CaScTaIr2 (space group I-4m2) | HSE06 (remark: doubtful: it includes the strain energy of another functional's geometry) | formation energy -0.7 eV per atom
Li3BrI2 (space group No. 44) | HSE12s | calculated band gap 5.3 eV
Zr4RuN2 (space group No. 63), Sc_Zr (next to 2 N and 2 Ru), substitution level 1/16 | PET-MAD-S 1.6 (machine-learned potential) | substitution energy 0.2 eV
CoIn6 (space group P4/mmm), neutral In vacancy (site 2 of 3), 28-atom cell | HSE06 | density of states within about 0.4 eV of the Fermi level 0.468 states/eV per atom
(110) Y2RuCo surface (space group No. 225), film thickness 11.8 Å | HSE12s | density of states within about 0.2 eV of the Fermi level 0.523 states/eV per atom | spin polarisation near the Fermi level -22.73 % | largest spin moment on one atom 1.916 μB
A15 triniobium aluminide (space group No. 223), Pt_Al, 25% Pt-doped | WC | density of states within about 0.4 eV of the Fermi level 1.054 states/eV per atom
ScCo2Al (space group Pm-3m) | r²SCAN (remark: doubtful: the cells may be in different spin or electronic states, so their differences needn't come from the stated change) | shear modulus (Hill average) 92.83 GPa | Young's modulus (Hill average) 232.7 GPa | elastic constant C11 266.3 GPa | elastic constant C12 102.9 GPa | elastic constant C44 101.1 GPa
K2PdTe2 (space group Immm), (100) surface, 8.0 Å film | HSE06 | calculated band gap 0.0 eV
CaScAu4, (110) film, approx. thickness 10 Å, Pd instead of the outermost Au | HISS | work function 3.3 eV
(11-20) La2ZnVO6 surface (space group No. 148), film thickness 8.4 Å | HSE06 | magnetic moment 0.1 μB per atom
ScZr3Ru4 (space group No. 166), Nb_Sc, substitution level 1/4 | r²SCAN+rVV10 | substitution energy 0.8 eV
Sc2O, (101) film, approx. thickness 12 Å, Ga instead of the outermost Sc | HSE06 | density of states within about 0.2 eV of the Fermi level 0.425 states/eV per atom
stannite Cu2HgGeS4, Nb_Hg, substitution level 1/5 | r²SCAN | lattice constant a 5.489 Å | lattice constant c 10.53 Å | mean distance from the doped site to its 4 nearest neighbours 2.405 Å | change in volume per atom -0.292 %
Ba2GaSn6 (space group Fm-3m), Si substituting for Ga, 1 in 4 | r²SCAN+SOC | density of states within about 0.4 eV of the Fermi level 0.478 states/eV per atom
Nb2GaC (space group R-3m), neutral Nb vacancy, 28-atom cell | GGA-PBEsol | density of states within about 0.4 eV of the Fermi level 0.414 states/eV per atom
Hf6AlAs2 (space group P-62m), (10-10) surface, 6.3 Å film | HSE06 | work function 3.8 eV